Computed values

Formula  System  Theory  Remark  Result
added sulfur atom in amorphous TiSi  mean over cells, without zero-point energy  r2SCAN meta-GGA  not checked against measurements; one hop may have a higher saddle; an unconverged hop may be higher; for H in metallic glasses such barriers are mostly above the measured ones; a learned potential made the glass  activation energy for permeation per atom relative to triplet S2 gas 0.65 eV
an extra N atom in amorphous Ta50Si20N30  in one cell, at the highest saddle of the easiest endless path, with nearby atoms Si 1.69, Ta 1.98, Ta 2.05 Å away, without zero-point energy  RPBE on rescaled r²SCAN geometries  not checked against measurements; exchange with the host's own atoms wasn't searched, and may be easier; for H in metallic glasses such barriers are mostly above the measured ones; a learned potential made the glass  E_a,perm (per atom, vs. N2 gas) 1.23 eV; diffusion barrier 2.29 eV